tantala [Cmmm], shear strain of +3.6% between the [100] and [010] directions; PBEsol (remark: without LO-TO splitting); ω_max(Γ) 855 cm^-1
ZrNiAl-type YPdAl; r2SCAN (remark: doubtful: the average over energy may be far from the value at the Fermi level itself, and can even change the other way); DOS within ~0.2 eV of E_F 0.635 states/eV per atom